DFT results

monoclinic tungsten diphosphide by DFT (PBE) -> average DOS within approximately ±0.2 eV of the Fermi level 0.273 states/eV per atom
ordered Hf0.75Zr0.25O2 (P-4m2, tetragonal) by optB88-vdW -> theoretical smallest direct gap 4.342 eV
FeCo2NiSi8 (P4/mmm), at 4 GPa by DFT (r2SCAN) -> average volume per atom 12.5 A^3/atom
BaAl2ZrO6 (R32), at 4.5 GPa by DFT (PBE) -> hole conductivity effective mass (directional harmonic mean) 1.043 m_0